First-principles data

La₄AsPBr₄ [C2/m] | HSE06+D3(BJ) | electronic DOS in a window of about ±0.4 eV centered on the Fermi energy: 0.256 states/eV per atom
In₂Al₃As₃P₂ [R3m], at 3 GPa | PET-OMAD-S (machine-learned potential) | cell volume per atom: 22.9 Å³ per atom
AgAuIn₂Te₄ [Fmm2] | PBEsol+SOC | calculated band gap E_g: 0.81 eV
β-mercury(II) sulfide, -1% uniaxial strain along [001] | optPBE-vdW | strain energy: 0.152 meV atom⁻¹ | uniaxial stress σ (positive in tension): -0.165 GPa
FeMg₂ [Cmcm] | PBEsol | wavenumber of the lowest-lying optical phonon at the Brillouin zone centre (negative if imaginary): 28.00 cm^-1
GeTe3 [P4/mmm] | r²SCAN (remark: doubtful) | electronic DOS in a window of about ±0.2 eV centered on the Fermi energy: 0.377 states/eV per atom | mean Fermi velocity ⟨v_F⟩: 11.27 10⁵ m/s
Sr₂ZnO₂ClBr [I4mm] | r2SCAN+D3(BJ)-ATM | cell volume per atom: 18.8 Å³ per atom
Hf2Mo [Cmcm] | LDA | calculated band gap E_g: 0.00 eV
AsAt₃ [R3̄] | rVV10 | hole effective mass (harmonic mean over directions): 0.926 m₀ | shear modulus (VRH average): 9.37 GPa | VRH-averaged elastic modulus E: 23.96 GPa | C11: 34.53 GPa | C12: 10.61 GPa
SnCl₃Br [Pmn2₁], at 1.5 GPa | rVV10 (remark: without LO-TO splitting) | highest phonon wavenumber at q = 0 (without LO–TO splitting): 361 cm^-1
Ge2Si [I41/amd], +2% biaxial strain in the (110) plane | GFN1-xTB (tight binding) (remark: doubtful: the gap is so narrow that the bands may be crossed or inverted) | calculated E_g^dir: 0.259 eV
Hg₆MgS₂Se₅ [R3m] | vdW-DF-cx | enthalpy of formation: -0.42 eV/atom